Calculations on a neutral Ga-on-Al antisite (site 1 of 5) in GaAl5PAs5 [Pm] (24-atom cell, from the pure elements) with DFT (PBE) yield a formation enthalpy of 0.33 eV. With LAK, we obtain for a neutral Sc-on-Al antisite defect in ScAl2N3 [Immm, No. 71] (vs. pure elements, 30 atoms/cell) (remark: doubtful: it includes the strain energy of another functional's geometry) a formation enthalpy of -0.91 eV. With SevenNet-0 (machine-learned potential), we obtain for a neutral Hf-on-Zr antisite defect in ordered Hf0.5Zr0.25Ti0.25N [P2/m, No. 10] (vs. pure elements, 32 atoms/cell) a formation enthalpy of -0.25 eV. With DFT (r2SCAN), we obtain for a neutral Zr-on-Na antisite defect (site 2 of 2) in Na3ZrF8 [Cmcm, No. 63] (vs. pure elements, 24 atoms/cell) (remark: doubtful: it includes the strain energy of another functional's geometry) a formation enthalpy of -8.01 eV. Calculations on a neutral Hg-on-Se antisite in Hg3Zn2CdS3Se3 [P31m] (36-atom cell, from the pure elements) with RPBE (remark: doubtful: it includes the strain energy of another functional's geometry) yield a formation enthalpy of 2.87 eV. With DFT (LDA), we obtain for a neutral H interstitial in GaAlO3 [R32, No. 155] (vs. pure elements, 40 atoms/cell) (remark: doubtful: it includes the strain energy of another functional's geometry) a formation enthalpy of 2.91 eV. Calculations on a neutral Si vacancy in C11b NbSi2 (Si-rich case, periodic cell with 27 atoms) with DFT (PBEsol) yield a formation enthalpy of 3.23 eV. With PET-MAD-S 1.6 (machine-learned potential), we obtain for a neutral Zn vacancy in SnZnSeTe [R3m, No. 160] (vs. pure elements, 28 atoms/cell) (remark: doubtful: it includes the strain energy of another functional's geometry) a formation enthalpy of 1.14 eV.